{"formula": "FeCoPt2", "sg": "Cm", "case": "neutral Co vacancy, 36-atom supercell", "xc": "PBEsol", "density of states within about 0.4 eV of the Fermi energy [states/eV per atom]": 1.000, "spin polarization ratio near the Fermi energy [%]": -41.39, "maximum spin magnetic moment on a single atom [μB]": 2.981}
{"formula": "ordered YIn0.2Al0.8", "sg": "P4/mmm", "xc": "LDA", "density of states within about 0.4 eV of the Fermi energy [states/eV per atom]": 0.493}
{"formula": "Y4O", "sg": "Pm-3m", "xc": "PBEsol", "density of states within about 0.4 eV of the Fermi energy [states/eV per atom]": 1.118}
{"formula": "Nb2AlC MAX phase", "case": "Mg replacing Al, Mg doping level: 12.5%", "xc": "PBEsol", "density of states within about 0.4 eV of the Fermi energy [states/eV per atom]": 0.378}
{"formula": "Pd12CuSn3", "sg": "P4/mmm", "case": "neutral Cu-on-Sn antisite (site 2 of 2), 32-atom cell", "xc": "HSEsol", "density of states within about 0.4 eV of the Fermi energy [states/eV per atom]": 0.484}
{"formula": "Y2Ir3Zn", "sg": "R-3m", "case": "neutral Y vacancy, 24-atom cell", "xc": "PBEsol", "density of states within about 0.4 eV of the Fermi energy [states/eV per atom]": 0.795}
{"formula": "Ca2Pt7GaP3", "sg": "I-4m2", "xc": "HLE17", "density of states within about 0.4 eV of the Fermi energy [states/eV per atom]": 0.357}
{"formula": "W3Rh5", "sg": "Amm2", "case": "neutral W vacancy (site 3 of 3), 32-atom supercell", "xc": "r2SCAN", "density of states within about 0.4 eV of the Fermi energy [states/eV per atom]": 0.763}
{"formula": "SrCu", "sg": "Pnma", "case": "neutral B interstitial, 32-atom cell", "xc": "HISS", "density of states within about 0.4 eV of the Fermi energy [states/eV per atom]": 0.473}
{"formula": "Ba2MgPd4Sb3", "sg": "P-4m2", "case": "neutral B interstitial defect, 30-atom supercell", "xc": "HISS", "density of states within about 0.4 eV of the Fermi energy [states/eV per atom]": 0.302}
{"formula": "ordered InSn0.5Ge0.5Te2", "sg": "P2/m", "case": "neutral Ge vacancy, 32-atom supercell", "xc": "r²SCAN+rVV10+SOC", "density of states within about 0.4 eV of the Fermi energy [states/eV per atom]": 0.376}
{"formula": "HfPd6Zn5", "sg": "Cmmm", "case": "neutral Zn antisite on the Pd site (next to 2 Hf, 4 Pd and 6 Zn), 36-atom supercell", "xc": "HSEsol", "density of states within about 0.4 eV of the Fermi energy [states/eV per atom]": 0.281}
{"formula": "NbW4CN4", "sg": "P3m1", "case": "As replacing N (site 2 of 4), 1 in every 16 substituted", "xc": "rev-vdW-DF2", "density of states within about 0.4 eV of the Fermi energy [states/eV per atom]": 0.303}
{"formula": "Mg3Cu8In", "sg": "Cm", "xc": "PBEsol", "density of states within about 0.4 eV of the Fermi energy [states/eV per atom]": 0.394}
{"formula": "Pd4Ag", "sg": "R-3m", "case": "neutral Ag vacancy, 35-atom cell", "xc": "HSE06", "density of states within about 0.4 eV of the Fermi energy [states/eV per atom]": 1.034}
{"formula": "Y2Ni4ZnAs3", "sg": "P-4m2", "case": "neutral Y vacancy, 30-atom supercell", "xc": "PBEsol", "density of states within about 0.4 eV of the Fermi energy [states/eV per atom]": 0.595}
{"formula": "Nb3WCr8", "sg": "P3m1", "case": "Zr replacing Nb (next to 12 Cr, 3 Nb and 1 W), 1 in every 9 substituted", "xc": "HSE06", "density of states within about 0.4 eV of the Fermi energy [states/eV per atom]": 0.674}
{"formula": "ordered TiPdIn0.5Ga0.5", "sg": "P-6m2", "case": "neutral Ga vacancy, 36-atom supercell", "xc": "mBEEF", "density of states within about 0.4 eV of the Fermi energy [states/eV per atom]": 0.702}
{"formula": "Cu5P2", "sg": "Ibam", "xc": "HSE06", "density of states within about 0.4 eV of the Fermi energy [states/eV per atom]": 0.221}
{"formula": "IrInO4", "sg": "P21/c", "xc": "HSE06", "density of states within about 0.4 eV of the Fermi energy [states/eV per atom]": 0.092}
{"formula": "Fe4RhPt", "sg": "F-43m", "xc": "HSE06", "density of states within about 0.4 eV of the Fermi energy [states/eV per atom]": 0.449, "spin polarization ratio near the Fermi energy [%]": -54.95, "maximum spin magnetic moment on a single atom [μB]": 3.128}
{"formula": "Ta3B2As", "sg": "P6_3/mmc", "case": "neutral As vacancy, 36-atom supercell", "xc": "r2SCAN", "density of states within about 0.4 eV of the Fermi energy [states/eV per atom]": 0.265}
{"formula": "Ti3TaN", "sg": "Pm-3m", "case": "S replacing N, 1 in every 8 substituted", "xc": "AM05", "density of states within about 0.4 eV of the Fermi energy [states/eV per atom]": 0.695}
{"formula": "Pd3Cu4", "sg": "R-3", "case": "Zn replacing Cu (next to 8 Cu), 1 in every 16 substituted", "xc": "LDA", "remark": "doubtful", "density of states within about 0.4 eV of the Fermi energy [states/eV per atom]": 0.494}
{"formula": "Fe4CoGa", "sg": "P4/mmm", "case": "Sn replacing Ga, 1 in every 4 substituted", "xc": "PBEsol", "density of states within about 0.4 eV of the Fermi energy [states/eV per atom]": 0.980, "spin polarization ratio near the Fermi energy [%]": -15.62, "total spin moment ms of the cell [μB]": 40.15, "maximum spin magnetic moment on a single atom [μB]": 2.644}
{"formula": "Mg2TiIn3S8", "sg": "R-3m", "case": "Bi substituting for Mg, 1 in 4", "xc": "HSE06", "density of states within about 0.4 eV of the Fermi energy [states/eV per atom]": 0.167, "spin polarization ratio near the Fermi energy [%]": 37.10, "total spin moment ms of the cell [μB]": 2.45, "maximum spin magnetic moment on a single atom [μB]": 0.956}
{"formula": "TiPt4Se5Te5", "sg": "P3m1", "xc": "MVS", "density of states within about 0.4 eV of the Fermi energy [states/eV per atom]": 0.366, "spin polarization ratio near the Fermi energy [%]": 17.87, "maximum spin magnetic moment on a single atom [μB]": 0.212}
{"formula": "TaPt12In3", "sg": "P4/mmm", "case": "Ge replacing In (site 1 of 2), 1 in every 6 substituted", "xc": "HSE06", "density of states within about 0.4 eV of the Fermi energy [states/eV per atom]": 0.349}
{"formula": "PdPtIn2", "sg": "P4/mmm", "xc": "rVV10", "density of states within about 0.4 eV of the Fermi energy [states/eV per atom]": 0.401, "excess enthalpy over a mechanical mixture of Pm-3m PdIn and Pm-3m PtIn [meV/atom]": -6.539}
{"formula": "PdCuAl2", "sg": "P4/mmm", "case": "neutral Pd vacancy, 32-atom supercell", "xc": "HSE06", "density of states within about 0.4 eV of the Fermi energy [states/eV per atom]": 0.179}
{"formula": "A15 tungsten", "case": "substitutional Hf (12-fold site), 1 in every 32 substituted", "xc": "HSE06", "density of states within about 0.4 eV of the Fermi energy [states/eV per atom]": 0.361}
{"formula": "body-centered cubic niobium", "xc": "LDA (VWN)", "density of states within about 0.4 eV of the Fermi energy [states/eV per atom]": 1.463}